Computed values

Calculations on a Zn atom (neighbours O at 1.94, 2.05 and 2.09 Å; H at 1.54 Å; nearest metal Ga at 2.70 Å; 1.54 Å from the defect) at an O vacancy holding one H (charge -1; as H on metal; the missing O was bonded to 2 In and 2 Zn; nearest metals In at 1.7 Å, Zn at 1.8 Å, In at 2.1 Å, Zn at 2.3 Å and Ga at 3.4 Å) in amorphous InGaZnO4 of low density (5.24 g/cm³) with r2SCAN (remark: not checked against measurements; a learned potential made the glass; it may ionize in a larger cell; metals trap two of the electrons, and in HSE06 such forms are almost never as stable as charge +1; without the cell's charged background, about 0.2 eV higher per unit of positive charge; with the core hole its sign may differ) yield an initial-state Zn 1s core-level binding energy shift relative to the Zn average in the defect-free film of -0.10 eV and an initial-state contribution to the Zn 1s binding energy shift, referenced to the same atom with no defect present of -0.04 eV.